{"compound": "trigonal Nb1 S8 Se2 Sn4", "space_group": "P3m1, No. 156", "method": "rev-vdW-DF2", "volume [Å^3/atom]": 22.8}
{"compound": "monoclinic Br3 C1 F3 Ge1", "space_group": "C2/m, No. 12", "method": "r²SCAN+D3(BJ)", "volume [Å^3/atom]": 24.5}